## K2ZnTe2 [C2/c]
r2SCAN results
unit-cell parameter a: 10.07 angstrom
unit-cell parameter b: 14.10 angstrom
unit-cell edge length c: 6.946 angstrom

## Au3Cu [Pm-3m], Hf substituting for Au, 3.7% Hf
r2SCAN results
unit-cell parameter a: 4.018 angstrom
average distance from the dopant site to its 12 nearest neighbors: 2.831 angstrom
volume change per atom: 0.605 %

## double perovskite Sr2AlTaO6 [Fm-3m], Cd substituting for Ta, 1 in 4
r2SCAN results
unit-cell parameter a: 7.833 angstrom
average distance from the dopant site to its 6 nearest neighbors: 2.121 angstrom
volume change per atom: 1.774 %

## TiCoPtCu [Pmmm], Zn_Pt center, 1 out of 8
r2SCAN results
unit-cell parameter a: 3.515 angstrom
unit-cell parameter b: 3.713 angstrom
unit-cell edge length c: 3.941 angstrom
average distance from the dopant site to its 12 nearest neighbors: 2.624 angstrom
volume change per atom: -0.196 %

## VWMoGe6 [Fmm2]
r2SCAN results
unit-cell parameter a: 4.670 angstrom
unit-cell parameter b: 8.190 angstrom
unit-cell edge length c: 14.00 angstrom
crystallographic density Dx: 9.505 g/cm³
mean nearest-neighbour (NN) spacing: 2.660 angstrom
closest atom–atom distance: 2.649 angstrom

## SrAgVO4 [P21/m], Pb_Ag center, 1 out of 4
PBEsol results
unit-cell parameter a: 5.695 angstrom
unit-cell parameter b: 5.834 angstrom
unit-cell edge length c: 7.086 angstrom
average distance from the dopant site to its 4 nearest neighbors: 2.449 angstrom
volume change per atom: 0.172 %

## PtCu3 [I4/mmm]
r2SCAN results
unit-cell parameter a: 3.719 angstrom
unit-cell edge length c: 14.46 angstrom
crystallographic density Dx: 12.81 g/cm³
mean nearest-neighbour (NN) spacing: 2.589 angstrom
closest atom–atom distance: 2.586 angstrom

## A15 Ta3Au, Pt_Au center, 1 out of 8
r2SCAN results
unit-cell parameter a: 5.205 angstrom
average distance from the dopant site to its 12 nearest neighbors: 2.890 angstrom
volume change per atom: -0.342 %